Q: What does r²SCAN+rVV10 give for Rb₃Ag₂CaCl₉ (rubidium silver calcium chloride) (P3̄m1, no. 164)?
A: The width of hyperbolic range is 0.12 eV and the mean interband ε2 from 800 to 2500 nm is 7.9.

Task: estimate the DFT (r2SCAN) result for intermetallic Ti₆MoRu₅ (Immm, no. 71).
Answer: interband ε2 (0.5 eV) 30, interband ε2 (0.75 eV) 20, interband ε2 (1 eV) 11, interband ε2 (1.25 eV) 11, interband ε2 (1.5 eV) 21 and interband ε2 (2 eV) 44

Task: estimate the DFT (r2SCAN) result for intermetallic TaMoAu (P2₁/m, no. 11).
Answer: interband ε2 (0.5 eV) 67, interband ε2 (0.75 eV) 35, interband ε2 (1 eV) 28, interband ε2 (1.25 eV) 27, interband ε2 (1.5 eV) 29 and interband ε2 (2 eV) 24

Task: estimate the r²SCAN shifted to the HSE06 gap result for K₂NdAcO₄ (potassium neodymium actinium oxide) (P2/m, no. 10).
Answer: refractive index at long wavelengths 1.83, electronic permittivity 3.35, refractive index at 589 nm 1.86, birefringence at long wavelengths 0.084, birefringence at 589 nm 0.092 and Abbe number 36

Task: estimate the r²SCAN+rVV10 result for RbMgScSe₃ (rubidium magnesium scandium selenide) (P2₁/m, no. 11).
Answer: volume 28.4 Å³/atom

Task: estimate the DFT (r2SCAN) result for Ca₂N₂Cl (C2/c, no. 15).
Answer: nearest neighbours (N–N) 1.32 Å, nearest neighbours (Ca–N) 2.22 Å and nearest neighbours (Ca–Cl) 2.87 Å

Q: What does r²SCAN+rVV10 give for C₅H₈N₄OS (P2₁/c, no. 14)?
A: The mean Bader basin volume (C) is 8.4 Å³, the mean Bader basin volume (H) is 4.1 Å³, the mean Bader basin volume (O) is 16.7 Å³, the mean Bader basin volume (N) is 15.1 Å³ and the mean Bader basin volume (S) is 26.9 Å³.

Task: estimate the DFT (r2SCAN) result for SrAg2In (P63/mmc).
Answer: volume 26.1 Å³/atom